DFT results

r²SCAN+D4 gives K2TlAsI6 in R3 an E_f of -1.1 eV atom⁻¹. AM05 gives Ge2Si in Imm2 a computed band gap of 0.5 eV. PBEsol predicts that RaSr2Se3 in P-3m1 ((11-20)-plane biaxial strain: +1%) has an E_strained − E_unstrained of 1.625 meV per atom and an avg. in-plane stress (+ = tension) of 0.791 GPa. GFN1-xTB (tight binding) gives B4P3N in Imm2 ((010)-plane biaxial strain: +1%) (remark: without LO-TO splitting) a highest Γ-point phonon frequency of 1025 cm-1.